Calculated properties

According to PBEsol, cesium cobalt selenide (Cs2CoSe2) [Ibam] (-1.6% biaxial strain in the (100) plane) (remark: not the ground state) has a first-shell Co bond distance (max.) of 2.397 angstrom and an out-of-plane strain normal to (100) of 1.776 %.
According to PBEsol, intermetallic RuCo6Ni [Pm] (-1.5% uniaxial strain along [001]) has a first-shell Co bond distance (max.) of 2.536 angstrom and an avg. transverse strain εT of 0.323 %.
According to PBEsol, manganese cobalt gallium nitride (Mn3Co3Ga2N2) [Pmmm] has a first-shell Co bond distance (max.) of 1.859 angstrom.
According to PBE, Fe14CoNi [Cmmm] has a first-shell Co bond distance (max.) of 2.465 angstrom.
At the PBE level, scandium cobalt carbide (Sc3CoC4) [Immm] shows a first-shell Co bond distance (max.) of 2.065 angstrom.
According to PBE, intermetallic MnFe2CoNi8 [Pmm2] has a first-shell Co bond distance (max.) of 2.553 angstrom.
At the PBEsol level, intermetallic CoFe [Pmm2] (-2% biaxial strain in the (001) plane) shows a first-shell Co bond distance (max.) of 2.445 angstrom and an out-of-plane strain normal to (001) of 1.435 %.
At the PBE level, cobalt palladium nickel germanide (Co2Pd3Ni3Ge8) [Pm] (+0.8% biaxial strain in the (100) plane) shows a first-shell Co bond distance (max.) of 2.988 angstrom and an out-of-plane strain normal to (100) of -0.858 %.
According to PBE, Co4GeSi3 [P21] (at 10 GPa) has a first-shell Co bond distance (max.) of 2.776 angstrom and a volumetric strain of -4.314 %.
According to PBEsol, cobalt palladium boride (Co3PdB2) [Fmm2] has a first-shell Co bond distance (max.) of 2.771 angstrom.
At the PBEsol level, monoclinic CoSb2 [P21/c] (-1.2% uniaxial strain along [100]) shows a first-shell Co bond distance (max.) of 2.573 angstrom and an avg. transverse strain εT of 0.354 %.
At the PBEsol level, copper cobalt tin sulfide (Cu2CoSnS4) [Fmm2] shows a first-shell Co bond distance (max.) of 2.210 angstrom.
At the LDA level, calcium cobalt oxide (CaCo2O4) [Cmcm] (-2.25% biaxial strain in the (001) plane) shows a first-shell Co bond distance (max.) of 2.016 angstrom and an out-of-plane strain normal to (001) of 2.176 %.
According to PBE, vanadium cobalt silicide (VCoSi) [Pnma] has a first-shell Co bond distance (max.) of 2.286 angstrom.
At the PBE level, intermetallic TiMoCoAl [Pmmm] (+1.5% biaxial strain in the (010) plane) shows a first-shell Co bond distance (max.) of 3.253 angstrom and an out-of-plane strain normal to (010) of -1.346 %.
At the PBEsol level, intermetallic CoAg2Cu [Pmm2] (-3% biaxial strain in the (001) plane) shows a first-shell Co bond distance (max.) of 2.901 angstrom and an out-of-plane strain normal to (001) of 4.125 %.